DFT results

Calculations on the initial uptake of (tert-butylimido)tris(dimethylamido)tantalum with no inhibitor on clean W(110) compared with amorphous SiO2 with an OH density of 4.1 nm⁻² (at 10 Pa precursor) with transition-state theory on rev-vdW-DF2//r²SCAN+rVV10 (no better than guessing on published processes) (remark: this method missed its lab check on sticking probabilities; first steps on ideal surfaces, not a film's selectivity; one patch of a glass that a learned potential made; the slab has a lower form; this approach missed its lab check on selectivity; uptake on W(110) may be too high) yield a lg of the substrate-to-substrate uptake rate ratio, W(110) divided by SiO2, T = 150 °C of 0.0, a lg of the substrate-to-substrate uptake rate ratio, W(110) divided by SiO2, T = 250 °C of 0.0 and a lg of the substrate-to-substrate uptake rate ratio, W(110) divided by SiO2, T = 350 °C of 0.1.